crystal & space group & functional & result \\
\hline
C3MnN3Na & #148 & r2SCAN meta-GGA & elastic constant (C11) 49.5 GPa; elastic constant (C12) 20.9 GPa; elastic constant (C13) 30.0 GPa; elastic constant (C33) 56.8 GPa; elastic constant (C44) 21.2 GPa; elastic constant (C14) -6.4 GPa \\
TiCuGaSi & P4/nmm & r2SCAN meta-GGA & elastic constant (C11) 229 GPa; elastic constant (C12) 101 GPa; elastic constant (C13) 78.0 GPa; elastic constant (C33) 193 GPa; elastic constant (C44) 88.1 GPa; elastic constant (C66) 119 GPa \\
La2SrTe4 & #63 & r2SCAN+rVV10 & elastic constant (C44) 11.7 GPa; elastic constant (C55) 12.7 GPa; elastic constant (C66) 25.2 GPa \\
BaVOF4 & Pca21 & r2SCAN+U & elastic constant (C44) 17.2 GPa; elastic constant (C55) 30.1 GPa; elastic constant (C66) 29.4 GPa \\
B4TiV & #71 & r2SCAN meta-GGA & elastic constant (C44) 258 GPa; elastic constant (C55) 255 GPa; elastic constant (C66) 301 GPa \\
C3W2Y2 & #12 & r2SCAN meta-GGA & elastic constant (C44) 111 GPa; elastic constant (C55) 134 GPa; elastic constant (C66) 122 GPa; elastic constant (C15) 30.3 GPa; elastic constant (C25) 3.6 GPa; elastic constant (C35) 67.2 GPa \\
As4BaSr2 & #43 & r2SCAN+rVV10 & elastic constant (C11) 64.2 GPa; elastic constant (C12) 28.4 GPa; elastic constant (C13) 19.1 GPa; elastic constant (C22) 81.9 GPa; elastic constant (C23) 23.5 GPa; elastic constant (C33) 73.7 GPa \\
CrNi6Rh & #69 & r2SCAN meta-GGA & elastic constant (C11) 353 GPa; elastic constant (C12) 159 GPa; elastic constant (C13) 81.7 GPa; elastic constant (C22) 289 GPa; elastic constant (C23) 166 GPa; elastic constant (C33) 338 GPa \\
BaLa2O4 & #62 & r2SCAN meta-GGA & elastic constant (C11) 107 GPa; elastic constant (C12) 67.7 GPa; elastic constant (C13) 43.2 GPa; elastic constant (C22) 207 GPa; elastic constant (C23) 79.9 GPa; elastic constant (C33) 149 GPa \\
Ni3Pb2S2 & R-3m & r2SCAN meta-GGA & elastic constant (C11) 94.8 GPa; elastic constant (C12) 53.6 GPa; elastic constant (C13) 53.0 GPa; elastic constant (C33) 113 GPa; elastic constant (C44) 37.1 GPa; elastic constant (C14) -3.1 GPa \\
CaLaRh2As2 & Imm2 & r2SCAN meta-GGA & elastic constant (C11) 138 GPa; elastic constant (C12) 63.4 GPa; elastic constant (C13) 92.2 GPa; elastic constant (C22) 137 GPa; elastic constant (C23) 94.2 GPa; elastic constant (C33) 178 GPa \\
O9Ta2Th2 & #20 & r2SCAN meta-GGA & elastic constant (C11) 317 GPa; elastic constant (C12) 155 GPa; elastic constant (C13) 151 GPa; elastic constant (C22) 250 GPa; elastic constant (C23) 103 GPa; elastic constant (C33) 395 GPa \\